Calculated properties

We ran r²SCAN on Ag7CuPd2 [Pm, #6] and found that its net magnetization is 0.00 μ_B/atom.
When Sr2PO4I [P2_1/c, #14] is calculated with r²SCAN, the net magnetization is 0.00 μ_B/atom.
When Pd3Ca [P6_3/mmc, #194] is calculated with r²SCAN, the net magnetization is 0.00 μ_B/atom.
We ran r²SCAN+rVV10 on CuBa2O2Br [R-3m, #166] and found that its net magnetization is 0.00 μ_B/atom.
When InTl3Cl4 [Pm-3m, #221] is calculated with r²SCAN+rVV10, the net magnetization is 0.00 μ_B/atom.
When rosiaite-type lead metaantimonate is calculated with r²SCAN+rVV10, the net magnetization is 0.00 μ_B/atom.
We ran vdW-DF3-opt2 on LuSeI [Pmmn, #59] and found that its net magnetization is 0.00 μ_B/atom.
We ran r²SCAN+rVV10 on Cu2Li2SiS4 [Pnma, #62] and found that its net magnetization is 0.00 μ_B/atom.
When RuLaP [P4/nmm, #129] is calculated with r²SCAN, the net magnetization is 0.00 μ_B/atom.
We ran GGA-PBE on Ca3SbO [Pm-3m, #221] and found that its net magnetization is 0.00 μ_B/atom.
We ran r²SCAN on LaIrSn3 [P4/nmm] and found that its net magnetization is 0.00 μ_B/atom.
When CdErNaF6 [P3, #143] is calculated with r²SCAN (remark: 4f moments left out), the net magnetization is 0.00 μ_B/atom.
When platinum dibismuthide [P-3m1, #164] is calculated with r²SCAN, the net magnetization is 0.00 μ_B/atom.
We ran r²SCAN+rVV10 on NiK2As2 [Cmcm, #63] and found that its net magnetization is 0.00 μ_B/atom.
When In2ZnTeS3 [P2/m, #10] is calculated with HSE06+D3, the net magnetization is 0.00 μ_B/atom.
When rutile lead dioxide is calculated with HSE06+D3, the net magnetization is 0.00 μ_B/atom.
When Ga2Ni5Sr7O20 [C2, #5] is calculated with r²SCAN, the net magnetization is 0.00 μ_B/atom.
When Be2Hf2I [P-6m2, #187] is calculated with GGA-PBE, the net magnetization is 0.00 μ_B/atom.
We ran r²SCAN on indium antimonate [I4_1md, #109] and found that its net magnetization is 0.00 μ_B/atom.
When 2H-copper aluminum oxide is calculated with r²SCAN, the net magnetization is 0.00 μ_B/atom.
When ZrMgSc2As4 [I4/mmm, #139] is calculated with r²SCAN, the net magnetization is 0.00 μ_B/atom.
When α-lead tin fluoride is calculated with r²SCAN, the net magnetization is 0.00 μ_B/atom.
We ran r²SCAN on scheelite-type yttrium orthovanadate and found that its net magnetization is 0.00 μ_B/atom.
When palladium nitrate [P2_1/c, #14] is calculated with r²SCAN+rVV10, the net magnetization is 0.00 μ_B/atom.
We ran r²SCAN on Cu2Ni4Ca [P4_2/mnm, #136] and found that its net magnetization is 0.22 μ_B/atom.
We ran r²SCAN on RhU2C2 [I4/mmm, #139] and found that its net magnetization is 0.54 μ_B/atom.
We ran r²SCAN on InTaCo2 [Fm-3m, #225] and found that its net magnetization is 0.50 μ_B/atom.
When Zr2SnH3 [P-3m1] is calculated with r²SCAN, the net magnetization is 0.00 μ_B/atom.
When Cu2RbSi [P6_3/mmc, #194] is calculated with r²SCAN, the net magnetization is 0.00 μ_B/atom.
We ran r²SCAN+D4 on LaBi2O4Cl [P4/mmm] and found that its net magnetization is 0.00 μ_B/atom.
We ran r²SCAN on Al2PtRu [P4/mmm, #123] and found that its net magnetization is 0.00 μ_B/atom.
We ran r²SCAN on YKO2 [R-3m, #166] and found that its net magnetization is 0.00 μ_B/atom.